According to DFT-r2SCAN, the (041) surface of Ir2Hg2B [Cmcm] (remark: perhaps lowered by a distortion) has a surface formation energy of 0.73 J m⁻². According to DFT-r2SCAN, the (100) facet of SrRhPb [No. 12] has a surface formation energy of 0.48 J m⁻².